Computed values

N12 run on LiAgIn₂Se₃Te (P1) (remark: doubtful: it includes the strain energy of another functional's geometry) finished: enthalpy of formation = -0.5 eV per atom
GGA-PBEsol run on Cu₂InGaS₄ (I-4) finished: enthalpy of formation = -0.6 eV per atom
PET-MAD-S 1.6 (machine-learned potential) run on K2CdSnBr6 (R3) finished: enthalpy of formation = -1.5 eV per atom
mBEEF run on RuIn₃ (P4₂/mnm) (remark: doubtful: it includes the strain energy of another functional's geometry) finished: enthalpy of formation = -0.2 eV per atom